formula & space group & case & theory & remark & net spin moment of the cell [μB] & largest spin moment on one atom [μB] \\
\hline
Si2GeN4 & P21/m & O substituting for N (site 2 of 4), 1 in 16 & DFT-PBEsol & - & 0.977 & 0.306 \\
ZrSiC2 & P63mc & Sc substituting for Zr, under +1% of biaxial strain in the (0001) plane (on the ordered crystal's own axes), 25% Sc & DFT-PBEsol & - & 0.971 & 0.306 \\
trigonal HfZrS3Se & #156 & P_Se center, 1 of 4 replaced & DFT-PBEsol & doubtful & 0.268 & 0.047 \\
monoclinic Al3P2As & #8 & S_P center (site 2 of 4), 12.5% S doping & hybrid DFT (HSE06) & doubtful & 0.000 & 0.000 \\